Formula & Space group & Case & Functional & Remark & Result & experiment \\
\hline
thermal ALD of Ru on Ru(0001) from Ru(cymene)(tmm), then O2, then NH3 & - & doses: 10 Pa for 2 s then 100 Pa for 10 s then 100 Pa for 10 s, with 5 s purges, cymene: p-cymene, tmm: trimethylenemethane & a mean-field microkinetic model on rev-vdW-DF2 (worse than guessing on published processes) & this model missed its lab check; the model has no sink for the precursor's carbon, so any that stays limits growth; no growth of Ru, with solid RuO2 favoured; that may be false, as this functional puts deposition too far uphill & net Ru gain per ALD cycle at a substrate temperature of 100 °C 0.00 atoms/nm²; net Ru gain per ALD cycle at a substrate temperature of 200 °C 0.00 atoms/nm² & - \\
Si3N4 & P63/m & β-Si3N4-type structure, in compression along [0001], other stresses relaxed & DFT (PBEsol) & past the first instability in r2SCAN & true compressive stress at 24% compression 221.2 GPa; true compressive stress at 25% compression 217.8 GPa; true compressive stress at 25.5% compression 210.7 GPa; true compressive stress at 26% compression 185.0 GPa & - \\
IrF6* dissociation to IrF5* + F* on Al/Ir(111) with 11.6 Al atoms/nm² & - & slab cell with a surface area of 1.03 nm² & harmonic transition-state theory on RPBE//rev-vdW-DF2 & the surface itself rearranges; an adsorbed state may be short-lived; it may split as it lands; the search may have missed a lower arrangement of the layer; no saddle was found on the path; may be too fast, as any rise to the separated fragments isn't counted; further bonds break past the saddle & 200 °C forward rate constant, log10(k/s⁻¹) 13.0; 300 °C forward rate constant, log10(k/s⁻¹) 13.1; 400 °C forward rate constant, log10(k/s⁻¹) 13.1 & - \\
amorphous SiO2 with 4.1 × 10¹⁴ F atoms/cm² & - & etch step (*O)SiF3 + CH3F(g) → *OCH3 + SiF4(g) (CH3F breaking the last Si-O back bond; once the site has reacted with 1 HF), reacting Si initially has nearest neighbors F at 1.56, 1.57 and 1.57 Å and O at 1.61 Å and loses its bond to the one at 1.61 Å, 1.45 nm² cell & HSE06-D3(BJ)//r2SCAN+rVV10 with a ωB97M-V cluster correction & r2SCAN+rVV10 missed its lab check on barriers; one patch of a glass that a learned potential made; one site of one small amorphous model; the surface is metastable, as it has a lower form & ΔE‡ relative to the adsorbed reactants 2.40 eV; transition-state energy minus the sum of the isolated reactant energies 2.23 eV; E(TS) − E(adsorbed products) 2.65 eV; max(E_later − E_earlier) over all pairs of states on the reaction pathway, desorption included 2.40 eV & - \\
bare Mo(110) & - & reaction [C4H9S]* + MoCl5 → Cl* + [C4H9S]MoCl4* at a full inhibitor layer of butanethiol (bound by BuSH → C4H9S* + ½ H2; 5.9 per nm²), 1.54 nm² cell, gas at 10 Pa & transition-state theory on optB88-vdW//r2SCAN+rVV10 & not checked against measurements; each molecule is taken to wait as the bound ion; from a constrained structure, not a true saddle; the adsorbed precursor is ionized, so this holds only at about one per cell; the product can fall back, so it assumes a further step that takes 1 s; the rate leaves out the wait in a deeper state, so may be far too fast; the top may be a constrained point on the way into the layer; with estimated vibrations & base-10 logarithm of the per-site net rate in s⁻¹ at 250 °C, assuming no competing reactions -17.5; base-10 logarithm of the per-site net rate in s⁻¹ at 400 °C, assuming no competing reactions -13.3; base-10 logarithm of the per-site net rate in s⁻¹ at 550 °C, assuming no competing reactions -12.7 & - \\
gaseous MgCl & - & name: magnesium monochloride & ωB97X-D3(BJ) & - & Hirshfeld charge on Mg 0.40 e; Hirshfeld charge on Cl -0.40 e; Hirshfeld atomic spin population of magnesium 0.93; Hirshfeld atomic spin population of chlorine 0.07 & - \\
a-InGaZnO (In:Ga:Zn = 10:1:1) & - & In atom (bonded to 5 O at 2.08 to 2.19 Å) (the higher in coupling of 2 such), defect-free, melt-quenched sample 4 & HSE06 on r2SCAN geometries & such values missed their lab check, which had only other elements; a learned potential made the glass & nuclear quadrupole interaction constant C_Q(¹¹⁵In) 212 MHz & - \\
gas-phase ion-pair formation e⁻ + Rh(NMe2) → Rh⁺ + NMe2⁻ + e⁻ & - & - & r2SCAN-D4//ωB97X-D3(BJ) & not checked against measurements; an atom's spin-orbit lowering may be too small & 0 K thermochemical threshold energy 9.55 eV & - \\
MoO(OH) on the Si-terminated (110) surface of Mo3Si & - & - & RPBE//rev-vdW-DF2 & the same calculation in rev-vdW-DF2 missed its lab check & formation energy referenced to solid Mo and gas-phase H2O and H2 -0.76 eV & - \\
reaction cyclo[CH(SiH3)CHCHCHCH]* → (Cp)* + SiH3* on Co/Si-terminated CoSi2(110) & - & - & harmonic transition-state theory on r2SCAN+rVV10//rev-vdW-DF2 & the same calculation in rev-vdW-DF2 missed its lab check on barriers; it probably has a faster way to split & 200 °C forward rate constant, log10(k/s⁻¹) -8.0; 300 °C forward rate constant, log10(k/s⁻¹) -4.5; 400 °C forward rate constant, log10(k/s⁻¹) -2.0; log10 kb (s⁻¹ per site, unit coverages) at 300 °C -11.0; log10 of the reactive sticking coefficient at 300 °C -8.6 & - \\
α-Al2O3 & R-3c, No. 167 & F_O-C_Al complex, charge +2, atom: C with 3 O at 1.30 to 1.31 Å, part of the defect & HSE06 ΔSCF on r2SCAN geometries & such values missed their lab check & ΔEB(C 1s) relative to C_Al (q = +1) 0.35 eV & - \\
clean (111) surface of copper & - & reaction HfCp(NMe2)3 → C11H22HfN3* + H* (by C-H scission; HfCp(NMe2)3 = (cyclopentadienyl)tris(dimethylamido)hafnium) at a full inhibitor layer of 1-hexyne (bound by BuCCH → C6H9* + ½ H2; 6.1 per nm²), in-plane cell area 1.48 nm² & optB88-vdW//r2SCAN+rVV10 & not checked against measurements; a surface atom is drawn up, over an unknown barrier; from a constrained structure, not a true saddle & transition-state level, with the zero of energy at the separated reactants 4.07 eV; transition-state energy relative to the adsorbed state 4.73 eV; inhibitor-induced shift in transition-state energy (inhibited minus uninhibited surface, each at its best site) 4.60 eV & - \\
heterostructure of SiO2 on 4H-SiC with (11-20) substrate orientation & - & C atom (bonded to 4 Si at 1.83 to 1.91 Å; 1.9 Å from the defect's centre; 2.3 Å into the 4H-SiC from the interface) at a Si dangling bond (backed by three C) (charge -1; 0.6 Å into the 4H-SiC from the interface) in a stack & HSE06 ΔSCF & atoms' shifts narrowly missed their lab check; one small model of the interface & C 1s core-level shift relative to the same atom in the defect-free structure -1.03 eV & - \\
bare a-InGaZnO4 & - & Ga atom (in C4H10Ga; bonded to 2 C, and to 2 O of the surface) of reacted GaEt3 (split into C4H10Ga (on O) and C2H5 (on Ga)), surface concentration Γ = 0.86 nm⁻² & r2SCAN ΔSCF on r2SCAN+rVV10 geometries & not checked against measurements; one small patch, and a learned potential made the glass; other products may be lower & core-level Ga 2p3/2 binding-energy shift (relative to Ga bonded to 3 C in gaseous GaEt3) -0.60 eV; initial-state part of the Ga 2p3/2 shift (relative to Ga bonded to 3 C in gaseous GaEt3) 0.43 eV; final-state (screening) part of the Ga 2p3/2 shift (relative to Ga bonded to 3 C in gaseous GaEt3) -1.03 eV & - \\
Si(100)-(2×1):H with one H per dimer atom & - & reaction Si-H* + MoOF4 → Si-(MoOF4·H)*, in-plane cell area 1.18 nm² & r2SCAN+rVV10 & - & dTS(H–Mo) of the bond formed in the reaction 1.89 Å; dTS(O–Si) of the bond formed in the reaction 2.04 Å; dTS(Si–H) of the bond cleaved in the reaction 1.62 Å; lower limit of the transition-state imaginary frequency 164 cm-1 & - \\
neutral Ni atom interacting with a neutral Nb atom in vacuum & - & lowest electronic state found, relative to the separated-atom limit & scalar-relativistic MP2 & not checked against measurements; less sure, as one determinant describes the pair poorly; far from CCSD(T), as second order isn't enough & interatomic potential energy U(r) at r = 2 Å -5.203 eV & - \\
ordered Mg0.5Cd0.5Ag & Fm-3m, No. 225 & r2SCAN-optimized geometry & DFT (PBEsol) & - & specific Sharvin conductance, (001) plane 0.803 ×10¹⁵ S/m²; specific Sharvin conductance, (110) plane 0.786 ×10¹⁵ S/m²; specific Sharvin conductance, (111) plane 0.825 ×10¹⁵ S/m² & - \\
gas-phase reaction Mo(cyclo[CH2CHCHCHCHCHCH])(CO)2 + SiH3OH → MoH(cyclo[CH2CHCHCHCHCHCH])(OSiH3)(CO)2 & - & second reactant: a molecular model of a lone silanol, in its smallest model; surface modeled: silica & ωB97X-D3(BJ) & - & ΔSr(T = 298 K, P = 1 bar) -170.7 J/(mol K); ΔZPVE from reactants to products -0.4 kJ/mol & - \\
(Li, Ta)-codoped w-GaN with Li on 12.5% and Ta on 12.5% of cation sites & - & no applied stress, one SQS realization with cell contents Ga36Li6Ta6N48 & r2SCAN+rVV10 & not checked against measurements & longitudinal wave velocity along the c axis at constant electric displacement 5.96 km s⁻¹ & - \\
dissociative electron attachment to gas-phase CoClBr2 yielding Br⁻ and CoClBr & - & - & PBE0-D3(BJ)//ωB97X-D3(BJ) & not checked against measurements & 0 K thermochemical threshold energy -1.81 eV & - \\
gas-phase dissociative ionization e⁻ + MgCp → Mg⁺ + Cp + 2 e⁻ & - & - & B2GP-PLYP-D3(BJ)//ωB97X-D3(BJ) & not checked against measurements & 0 K thermochemical threshold energy 9.54 eV & - \\
baddeleyite-type HfO2 & - & Ru_i, N↑ − N↓ equivalent to 0 μB at q = 0 and 1 μB at q = -1, higher-lying local minimum at q = -1 & DD-r2SCAN + one-dimensional multiphonon theory with HSE06 coupling & one charge is never the lowest (negative U); from an extrapolated curve; near or past the s-wave limit, so it only shows fast capture; such values missed their lab check badly, and real capture can be far faster & direct non-radiative multiphonon capture cross-section for electrons at 300 K, defect initially in charge state 0 1.1e-13 cm² & - \\
Al-for-Ni substitution at the Σ11 (113)[1-10] symmetric tilt grain boundary in cubic fluorite-type NiSi2 & - & 1 solute atom per 0.72 nm² & DFT (r2SCAN) & not checked against measurements & change in Griffith work of interfacial separation per solute atom (Rice-Wang, negative if embrittling), solute kept at the site where cleavage finds it -1.50 eV; work of separation with solute minus that without, per area (solute not moved to another surface site after cleavage) -0.33 J/m2; surface segregation energy from a substitutional site in bulk NiSi2, solute left at its as-cleaved site (negative if bound) -2.02 eV & - \\
the Σ43 (335)[1-10] symmetric tilt grain boundary in bcc Ta & - & - & DFT (r2SCAN) & a lower structure may exist; may depend on the cell's size & minimum Ta-Ta distance 2.60 Å & - \\
SiMe3Cl adsorbed on hydroxylated monoclinic ZrO2(-111), with 4.5 bridging OH per nm² & - & coverage 0.75 per nm², reacted: split into SiC3H9 (on O) and Cl (on Zr), 1 Si-Cl bond opened & HSE06-D3//r2SCAN+rVV10 & not checked against measurements; other products may be lower & reactive chemisorption energy, gas-phase reference (negative = exothermic) -2.18 eV & - \\
BiPdSe & P213 & - & DFT (r2SCAN) & - & a 6.498 Å & a = 6.448 Å (padmaite) \\
PtSi & Pnma & (102) surface, outer planes as cut: Si/Si/Pt/Si at depths of 0.0/0.1/0.3/0.4 Å, axes: 5.7 × 3.6 × 6.0 Å & rev-vdW-DF2 & not checked against measurements & WF 5.2 eV & PtSi (Pnma): work function 4.97 eV \\
aqueous NH3 & - & singlet & ωB97M-V/SMD//B3LYP-D4 with 12 explicit outer waters & - & average total charge on the outer waters (IAO analysis) -0.11 e & - \\
COH* → CO* + H* on N/Ti-terminated TiN(100) & - & - & r2SCAN+rVV10//rev-vdW-DF2 & the same calculation in rev-vdW-DF2 missed its lab check & forward barrier Ea,fwd, referenced to the adsorbed reactant 0.86 eV & - \\
CHNH2 on CsCl-type RuSi(110) terminated by both Ru and Si & - & - & rev-vdW-DF2 & - & sum of net atomic Bader charges over the adsorbate 0.08 e; adsorption-induced work function change at a coverage of one adsorbate per 0.97 nm² -1.15 eV; highest harmonic vibrational frequency of the adsorbate 3480 cm-1 & - \\
amorphous InZnO_x (In/Zn = 1/3) & - & O atom (neighbours Zn at 1.86 Å (which has 4 O), Zn at 1.90 Å (4 O), Zn at 1.92 Å (4 O); 3.65 Å from the defect) at interstitial H (charge -1; as H on metal; nearest metals Zn at 1.7 Å, Zn at 1.7 Å, Zn at 2.5 Å, Zn at 2.7 Å and Zn at 2.8 Å) & HSE06 on r2SCAN geometries & such values missed their lab check; a learned potential made the glass; usually not the lowest form at this charge & C_Q (e²qQ/h) of ¹⁷O 5.02 MHz; electric field gradient asymmetry parameter 0.22 & - \\
a-InGaZnO (In:Ga:Zn = 2:1:1) & - & O atom (bonded to 3 In and 1 Ga at 1.92 to 2.47 Å), defect-free, melt-quenched sample 7 & HSE06 on r2SCAN geometries & such values missed their lab check; a learned potential made the glass & C_Q (e²qQ/h) of ¹⁷O -2.58 MHz & - \\